Formula	Symmetry	System	Theory	Result
monoclinic ordered Ga0.25Sc0.75N	#12	-	TASK	calculated E_g^dir 2.184 eV
tetragonal ScCo2Ga2	#139	-	DFT-HSE06	calculated band gap 0.0 eV
Pd7Au2	P-31m	-	HSE12s	D(E) averaged from about 0.2 eV below to about 0.2 eV above E_F 1.055 states/eV per atom
orthorhombic C4H12Ge	#62	-	HSE06+D3(BJ)	calculated band gap 6.9 eV
Cs3O4F	I4/mmm	on the lattice of Rb3O4F	v2-sregTM	D(E) averaged from about 0.2 eV below to about 0.2 eV above E_F 1.122 states/eV per atom
monoclinic C14H18Au2Cl4N2	#12	-	SevenNet-l3i5+D3(BJ) (machine-learned potential)	formation energy from the elements -0.2 eV per atom
rhombohedral LaCuO3	-	biaxial ε_∥ = +1%, (0001) plane	MACE-MPA-0 (machine-learned potential)	total energy per atom referenced to zero strain 1.881 meV per atom; average in-plane normal stress (+ tensile, − compressive) 2.539 GPa
Y2RuZnC	P4/mmm	-	DFT-r2SCAN	V/N 19 Å³ per atom
tetragonal ordered Mg0.25Cd0.25Hg0.5Te	#121	-	MGGAC	m_e* 0.14 m_e
tetragonal K5Co2S4Br	#107	-	DFT-PBEsol	formation energy from the elements -0.9 eV per atom
tetragonal ordered InP0.5As0.5	#123	-	DFT-r2SCAN	V/N 22 Å³ per atom
hexagonal CsFeI3	#194	non-spin-polarized	DFT-PBEsol	V/N 34 Å³ per atom